{"formula": "tetragonal Si2Ta", "sg": "I4/mmm", "case": "(001) facet, 4.1 Å slab", "xc": "r²SCAN", "work function Φ [eV]": 4.4, "experiment": "Si2Ta (P6222): work function = 4.71 eV (298 K)"}
{"formula": "Co2Fe", "case": "film, in (0001) orientation,, ~12 Å slab cut parallel to the {111} planes of the cubic parent structure", "xc": "PW91", "work function Φ [eV]": 4.9}
{"formula": "Mg2CdZnO4", "sg": "Amm2", "case": "(010) surface, 4.0 Å film", "xc": "PBE+D3", "work function Φ [eV]": 4.8}
{"formula": "BiGeSbTe4", "case": "substitutional Ga on the Ge site (Ga_Ge) in a sheet, 1-in-4 replacement", "xc": "PBE", "remark": "doubtful", "work function Φ [eV]": 4.6}
{"formula": "rocksalt InP", "case": "(110) facet, 3.9 Å slab", "xc": "rev-vdW-DF2", "work function Φ [eV]": 4.9, "experiment": "InP (F-43m): work function = 4.45 eV (single crystal, (110) face, n-type surface)"}
{"formula": "zinc-blende BP", "sg": "F-43m", "case": "(110) surface, 4.8 Å film", "xc": "PBE", "work function Φ [eV]": 5.8}
{"formula": "Janus PtSSe", "sg": "P3m1", "case": "2D form, N = 3 layers", "xc": "PBE+D3(BJ)", "remark": "doubtful", "work function Φ [eV]": 5.6}
{"formula": "NbSiAs", "case": "(100) film, about 10 Å thick, with N for the outermost As", "xc": "r²SCAN", "work function Φ [eV]": 4.5}
{"formula": "FeNiB2", "sg": "Pmc21", "case": "(010) surface, 3.9 Å film", "xc": "PBE", "remark": "doubtful", "work function Φ [eV]": 5.2}
{"formula": "ThAl2", "sg": "P6/mmm", "case": "(11-20) surface, 6.6 Å film", "xc": "r²SCAN", "work function Φ [eV]": 4.1}
{"formula": "NbWSe4", "sg": "Cm", "case": "sheet, 1 layer", "xc": "r2SCAN+SOC", "work function Φ [eV]": 5.5}
{"formula": "Ca", "case": "film, in (110) orientation,, ca. 10 Å thick, outermost calcium exchanged for strontium", "xc": "PBEsol", "work function Φ [eV]": 2.6}
{"formula": "orthorhombic CoPd", "sg": "Pmmn", "case": "(100) facet, 5.3 Å slab", "xc": "LDA", "work function Φ [eV]": 4.7}
{"formula": "monoclinic Au2Cu5", "sg": "C2/m", "case": "(100) facet, 8.7 Å slab", "xc": "PBEsol", "work function Φ [eV]": 4.8}
{"formula": "SrPtAs", "sg": "P63/mmc", "case": "(11-20) surface, 4.2 Å film", "xc": "LDA", "work function Φ [eV]": 3.8}
{"formula": "Sn2GeSi", "sg": "Cm", "case": "(010) surface, 5.5 Å film", "xc": "PBEsol", "work function Φ [eV]": 4.3}
{"formula": "hexagonal WSi2", "sg": "P6222", "case": "(0001) surface, 11.0 Å film", "xc": "PBEsol", "work function Φ [eV]": 4.4, "experiment": "WSi2 (I4/mmm): work function = 4.62 eV"}
{"formula": "orthorhombic C3MoNbW", "sg": "Amm2", "case": "(010) facet, 4.4 Å slab", "xc": "PBEsol", "work function Φ [eV]": 4.2}
{"formula": "tetragonal Ge3LaRh", "sg": "I4mm", "case": "(100) facet, 6.6 Å slab", "xc": "LDA+SOC", "work function Φ [eV]": 4.2}
{"formula": "hexagonal MoN2Zr", "sg": "P-6m2", "case": "(11-20) facet, 7.3 Å slab", "xc": "PBEsol", "work function Φ [eV]": 2.9}
{"formula": "BC8", "case": "2D form, intermediate pair", "xc": "HSE06", "remark": "doubtful", "work function Φ [eV]": 6.0}
{"formula": "hexagonal close-packed Ti", "case": "(0001) facet, 4.6 Å slab", "xc": "PBE", "work function Φ [eV]": 4.2, "experiment": "work function = 4.45 eV (hcp, (0001) face)"}
{"formula": "trigonal C3GeSi3Sn", "sg": "P3m1", "case": "(11-20) facet, 8.5 Å slab", "xc": "r²SCAN", "work function Φ [eV]": 4.7}
{"formula": "rocksalt CrTe", "case": "(001) facet, 17.2 Å slab", "xc": "r2SCAN+rVV10", "work function Φ [eV]": 4.3}
{"formula": "MoSe4Ta", "case": "2D form", "xc": "LDA", "work function Φ [eV]": 5.7}
{"formula": "monoclinic MoSi4W", "sg": "C2/m", "case": "(100) facet, 7.8 Å slab", "xc": "PBEsol", "work function Φ [eV]": 4.5}
{"formula": "orthorhombic GeNiTi", "sg": "Pnma", "case": "(010) facet, 3.8 Å slab", "xc": "PBEsol", "work function Φ [eV]": 4.2}
{"formula": "rhombohedral Si2TaTi", "sg": "R-3m", "case": "(11-20) facet, 7.2 Å slab", "xc": "rev-vdW-DF2", "work function Φ [eV]": 4.8}
{"formula": "SnBiSbTe4", "case": "In substituting for Sn in a sheet, 1 in 4", "xc": "PBE", "work function Φ [eV]": 4.7}
{"formula": "CuO", "case": "2D form", "xc": "PBEsol", "work function Φ [eV]": 4.9}
{"formula": "orthorhombic HfN2Ti", "sg": "Pmmn", "case": "(001) facet, 18.7 Å slab", "xc": "r2SCAN+SOC", "work function Φ [eV]": 3.7}
{"formula": "trigonal N2PbSi", "sg": "P3m1", "case": "2D form, N = 2 layers", "xc": "PBE+D3(BJ)", "remark": "doubtful", "work function Φ [eV]": 5.9}